First-principles data

Formula	Space group	Method	Wavenumber of the lowest-lying optical phonon at the Brillouin zone centre (negative if imaginary) [cm⁻¹]
Ti4NO	I41md	SevenNet-0 (machine-learned potential)	-39.26
CaLa$_5$Au$_6$	Immm, no. 71	PBEsol	19.31